Computed values

Calculations on a bilayer of H-MoSTe (S-Mo-Te from the bottom) on H-MoSTe (Te-Mo-S from the bottom) sliding from AbA BcB to AbA CaC stacking (sites lettered from the bottom, anions in capitals) with DFT (LDA) (remark: the same calculation in r2SCAN+rVV10 missed its lab check; rough, as the gap is nearly or fully closed) yield a domain wall width w_shear (FK model) of 3.35 nm.
Calculations on a parallel InTe bilayer (GaSe prototype) translating from AbbA BccB to AbbA CaaC stacking (sites lettered from the bottom, anions in capitals) with rev-vdW-DF2 (remark: the same calculation in r2SCAN+rVV10 missed its lab check; sensitive to the choice of valence shells) yield a domain wall width w_shear (FK model) of 3.20 nm.